We ran r2SCAN+rVV10 on S at the Se position in As₂Se₃ (arsenic(III) selenide) [C2/m] (on the 4i site with 3 As neighbours at a mean 2.64 Å) and found that its Bader charge on S for defect charge state q = 0 is -0.63 e and its Bader charge on S for defect charge state q = -2 is -0.70 e.
When the SiH₃-SiH₃ + HCl reaction in water (Si–Si cleavage, cluster model of Si) (3 further explicit waters, etchant at 1 mol/L, its parts already together, direct path with no adduct) is calculated with LC-ωPBE-D3(BJ)/SMD//B3LYP-D4 (remark: this method missed its lab check), the G_rel of the reactant complex (RC) at 25 °C, with the infinitely separated reactants set to zero is 27.7 kJ/mol and the Gibbs energy of the transition state relative to the separated reactants (Si-Cl forms, Si-Si breaks and H transfer, 25 °C) is 140.3 kJ/mol.
We ran rev-vdW-DF2 on the reaction Ru(CH2CHCH2)2(cod)(g) + 3 H2(g) → Ru(s) + 7 C2H4(g) (cod: 1,5-cyclooctadiene) (remark: this method missed its lab check, putting depositions too far uphill) and found that its ΔE_el for the reaction is 1.89 eV, its Gibbs reaction energy at 200 °C, all gases at 1 bar each is -1.32 eV, its Gibbs reaction energy at 300 °C, all gases at 1 bar each is -2.01 eV and its Gibbs reaction energy at 400 °C, all gases at 1 bar each is -2.67 eV.
We ran RPBE//r2SCAN+rVV10 on the reaction BH3 → BH2* + H* (dissociative adsorption) on bare W(110) surface (1.13 nm² cell) (remark: not checked against measurements) and found that its reactant adsorption energy (negative if bound) is -2.60 eV, its ΔE_rxn from the separated reactants to the product is -2.64 eV and its best-site reaction energy, separated reactants to product (best of the sites found) is -2.87 eV.
When adsorbed H₂ on the Si₀.₅Ge₀.₅(100)-2×1 surface with singly H-terminated dimers (one H per dimer atom) (coverage 0.82 per nm², intact) is calculated with rev-vdW-DF2//r2SCAN+rVV10 (remark: not checked against measurements; has an imaginary mode, so may not be a minimum; one random arrangement of the alloy), the electronic adsorption energy ΔE_ads, exothermic negative is -0.05 eV.
We ran HSE06 ΔSCF on an O atom (bonded to 2 Si at 1.58 to 1.81 Å with an angle of 139°; 0.0 Å from the defect's centre; 4.0 Å into the amorphous SiO2 from the interface) at an O dangling bond (backed by one Si) (charge -1; 4.0 Å into the amorphous SiO2 from the interface) in a stack of SiO₂/Si(001) (remark: atoms' shifts narrowly missed their lab check; one small model of the interface) and found that its O 1s CLS vs. the same atom with the defect absent is -2.53 eV.
When an interstitial C atom in Dy₂O₃ (dysprosium(III) oxide) [Ia-3] is calculated with DFT-HSE06 (remark: a lower state may be missing; the host's gap may be too narrow; this method missed its lab check; 4f levels left out), the charge-state transition level (+4/+2) referenced to the VBM is 2.42 eV, the charge-state transition level (+4/+2) under the CBM is 3.05 eV, the charge-state transition level (+2/+1) referenced to the VBM is 3.11 eV, the charge-state transition level (+2/+1) under the CBM is 2.37 eV, the charge-state transition level (+1/-1) referenced to the VBM is 3.58 eV and the charge-state transition level (+1/-1) under the CBM is 1.89 eV.
We ran DFT-PBEsol on a free-standing 0.78 nm diameter [100] nanowire of CoAl [Pm-3m] (12 atoms per repeat, as Al6Co6) (remark: not checked against measurements) and found that its per-atom excess energy E_exc vs. bulk (0 K) is 1.030 eV atom⁻¹ and its energy relative to bulk, normalised to the nominal surface area (T = 0 K) is 2.86 J m-2.
When the gas-phase dissociation CFCl2I → CFCl2 + I is calculated with ωB97M-V//ωB97X-D3(BJ) (remark: not checked against measurements), the BDE at 0 K is 1.82 eV.
We ran HSE06 ΔSCF on r2SCAN+rVV10 geometries on a Cl atom (in Cl3Hf; bonded to Hf; Cl-Hf 2.32 Å) of the adsorbed product of the step HfCl4 → HfCl3* + Cl* on C-type (bixbyite) In₂O₃(111) without adsorbates (coverage 0.56 per nm²) (remark: its lab check passed, but had no case like this; the product may have lower forms) and found that its Cl 2p3/2 binding energy (referenced to the vacuum level of the adsorbate-free surface, calibrated to one measured line) is 203.67 eV.
When ClF₃/Si(100)-p(2×2), clean surface with buckled dimers (coverage 0.85 per nm², reacted: split into Cl (on Si) and 3 × F (on Si), 3 Cl-F bonds opened) is calculated with RPBE-D3//r2SCAN+rVV10 (remark: the same calculation in r2SCAN+rVV10 missed its lab check), the ΔE_ads, reactive, from the gas phase (exothermic < 0) is -13.72 eV.
We ran RPBE on rescaled rev-vdW-DF2 geometries on substitutional Ti at the Ru site 2.1 Å below the Al/Ru-terminated RuAl(110) surface (remark: the same calculation in rev-vdW-DF2 missed its lab check on pure metals) and found that its E_sub (Ti replacing Ru, solid Ti and Ru as references) is -0.94 eV and its ΔE_seg (this site minus the equivalent site at 4.2 Å depth) is -0.88 eV.
When OH⁻ formation via Ge atom loss upon electron attachment to gas-phase Ge(OH) is calculated with r2SCAN-D4//ωB97X-D3(BJ) (remark: not checked against measurements; an atom's spin-orbit lowering may be too small), the reaction threshold energy from thermochemistry at 0 K is 2.61 eV.
When a pair made of an interstitial O atom and interstitial C in 4H-carborundum (4H polytype, charge +1, spin 1/2, about Cs symmetry, nucleus: Si with 3 C at 1.72 to 1.79 Å and 1 O at 1.74 Å, 1.72 Å from the atom with the most spin) is calculated with PBEsol on HSE06 geometries (remark: the isotropic part lacks core polarization), the isotropic HFCC of ²⁹Si is 24.1 MHz and the anisotropic part b of the silicon-29 hyperfine interaction (where A∥ = a + 2b) is 0.81 MHz.
We ran rev-vdW-DF2 on the reaction of adsorbed MoO₂(NH)Cl to form adsorbed MoO₂(HCl)N at the molybdenum/nitrogen-terminated (001) face of beta-phase Mo₂N and found that its length of the breaking N-H bond in the transition state is 1.53 angstrom, its length of the forming Cl-H bond in the transition state is 1.44 angstrom, its ν‡ (magnitude of the imaginary frequency, fixed slab) is 398 cm⁻¹, its net QTAIM charge on the adsorbate in the transition state is -1.55 e and its change in forward activation energy on including zero-point energy is -0.17 eV.
We ran DFT-r2SCAN on an In atom (bonded to 6 O at 2.12 to 2.31 Å) in amorphous phase of In-Ga-Zn-O with 2:1:3 cation stoichiometry (defect-free, quenched sample 2) (remark: such values missed their lab check, which had only other elements; a learned potential made the glass; the sign means little, as η is near 1) and found that its QCC C_Q for In-115 is 154 MHz and its η_Q is 0.98.
We ran DFT-r2SCAN on a pair made of a B vacancy defect and O at the N position in c-boron nitride (charge -2, C3v symmetry, atom: the defect's O, with 3 B as neighbours) and found that its on-site IFC along the stiffest principal axis (rest of the lattice fixed) is 31.9 eV/Å², its second-largest eigenvalue of the single-atom Hessian (all other atoms frozen) is 30.6 eV/Å² and its minimum principal value of the onsite force-constant tensor Φ_ii (all other atoms clamped) is 20.3 eV/Å².
When As at the N position in β-trisilicon tetranitride (on the N site with 3 Si neighbours at a mean 1.74 Å, net spin 1 μB at charge -3 and 0 μB at charge -4) is calculated with HISS (remark: it has rearranged away from the named sites; one charge is never the lowest (negative U); an unsure charge correction; this method missed its lab check), the charge-state transition level (-3/-4) referenced to the VBM is 5.59 eV and the charge-state transition level (-3/-4) under the CBM is 1.03 eV.
When wurtzite-structure AlN containing 12.5 at.% magnesium and 12.5 at.% zirconium relative to total cations (stress-free, one quasi-random Al36Mg6Zr6N48 cell) is calculated with r2SCAN+rVV10, the average Born effective charge of Al perpendicular to the c axis is 2.59 e, the mean Z*_33 of Al (3 ∥ c) is 2.75 e, the average Born effective charge of Zr perpendicular to the c axis is 3.80 e, the mean Z*_33 of Zr (3 ∥ c) is 4.19 e, the average Born effective charge of Mg perpendicular to the c axis is 1.82 e and the mean Z*_33 of Mg (3 ∥ c) is 2.05 e.
We ran B2GP-PLYP-D3(BJ)//ωB97X-D3(BJ) on the gas-phase ion-pair formation e⁻ + Cu(acac)(PF3) → Cu(acac)⁺ + PF3⁻ + e⁻ (acac: acetylacetonato) (remark: not checked against measurements; the double hybrid and the other functionals disagree) and found that its reaction threshold energy from thermochemistry at 0 K is 10.33 eV.
We ran r2SCAN+rVV10 on GaN (wurtzite), Sc content 16.7% of all cation sites, adjacent basal planes filled in turn by Sc (stress-free, Ga40Sc8N48 cell) and found that its V/N_cation is 23.59 Å3, its c/a ratio is 1.621 and its average internal cell parameter u, in units of c is 0.3783.
When the reaction Si-C + HF → Si-F + H-C of one molecule with one Si-C bond in hydrogenated amorphous silicon carbide (SiC:H) with 42% H (modelled as Si40C44H60) (at one 1.9 Å bond picked for a low transition state, with the attacked Si bonded to 4 C, and the leaving C to 4 Si at angles of 86°, 121° and 122° to the bond) is calculated with r2SCAN on r2SCAN+rVV10 geometries (remark: not checked against measurements; the glass is a bond-switching model), the relative energy ΔE of the reactant complex (free gas + empty glass = 0) is -0.27 eV.
When N on O's site in amorphous InGaZnO4 (cooled at 3 K/ps) (at an O site originally bonded to Ga at 1.85 Å, Zn at 1.97 Å, Zn at 2.14 Å, In at 2.21 Å, Fermi level at the conduction band minimum, against ½N2 and ½O2) is calculated with DFT-r2SCAN (remark: a learned potential made the glass; not checked against measurements, and a related check on crystals missed; one site in one model), the formation energy in charge state -1 is 3.92 eV.
We ran RPBE on rescaled r2SCAN geometries on a free-standing (111) slab, 0.31 nm thick, of CoSi₂ (cobalt disilicide) [Fm-3m] (3 atomic layers, both faces Si-terminated and cut 0.77 Å above the next Co layer, 300 K, current along [1-21]) (remark: not checked against measurements) and found that its G_ball/W (ΔE_F = -0.2 eV) is 4.98 G₀/nm, its G_ball/W (ΔE_F = -0.1 eV) is 4.61 G₀/nm, its G_ball/W (ΔE_F = +0.1 eV) is 4.00 G₀/nm and its G_ball/W (ΔE_F = +0.2 eV) is 3.75 G₀/nm.
We ran LDA on r2SCAN+rVV10 geometries on a w-AlN(0001) capacitor with SrO-terminated SrMoO₃(001) electrodes under short-circuit boundary conditions (8 cation planes thick, cubic perovskite SrMoO3 strained to fit the film, single domain) (remark: not checked against measurements; an electrode reconstructed; an interface reacted; sensitive to spin) and found that its out-of-plane E-field in the film (negative if depolarizing) is -19.1 MV/cm.
When H at an interstitial site in amorphous In-Ga-Zn oxide (In:Ga:Zn = 1:1:2 at. ratio) (mean over sites) is calculated with DFT-r2SCAN (remark: a learned potential made the glass; not checked against measurements), the lowest single-step proton hopping barrier between O atoms, charge state +1 is 0.69 eV.
We ran HSE06 on r2SCAN+rVV10 geometries on single-layer CuInP₂S₆ with the CuInP₂S₆ structure (at +1% biaxial strain, relaxed from a polar start, dipole pointing up) (remark: not checked against measurements) and found that its out-of-plane polarization P_2D (positive upward) is 4.430 pC/m and its electric potential of the vacuum above relative to the vacuum below is 0.500 V.
When CaNiIn2 [Cmcm] (r2SCAN structure, axes a < c < b) is calculated with LAK, the Sharvin conductance per unit area through the (111) plane is 0.530 ×10¹⁵ S/m².
When CCCCC adsorbed on Si-terminated IrSi(011) (axes b < a < c) is calculated with rev-vdW-DF2, the shortest interfacial C–Si bond, adsorbate C to surface Si is 1.82 angstrom, the shortest interfacial C–Ir bond, adsorbate C to surface Ir is 2.27 angstrom and the maximum C–C bond distance in the adsorbate is 1.38 angstrom.
We ran DFT-r2SCAN on NiAl (CsCl structure) Σ3 (111)[1-10] STGB containing interstitial O (1.76 solute atoms per nm²) (remark: not checked against measurements) and found that its most-stable-site segregation energy, bulk NiAl same-site reference, negative when bound is -1.41 eV.
We ran DFT-HSE06 on interstitial H near the SiO₂/Si₀.₇₅Ge₀.₂₅(001) interface, with Si₀.₇₅Ge₀.₂₅ strained to match Si (1.9 Å into the amorphous SiO2 from interface 2, bonded to 1 O at charge +1, bonded to 1 Si at charge -1, Fermi level at the VBM of Si0.75Ge0.25, against H2 molecules) (remark: one site in one model; a lower state of another sort isn't counted; its depth differs with its charge; not checked against measurements) and found that its defect formation energy in charge state -1 is 2.00 eV.
We ran ωB97X-D3(BJ) on gaseous ScCl3(NHMe2) (name: trichloro(dimethylamine)scandium) and found that its Sc partial atomic charge (Hirshfeld) is 0.48 e, its Hirshfeld (stockholder) charge of each Cl atom is -0.27 e and its Hirshfeld charge on the dimethylamine ligand is 0.34 e.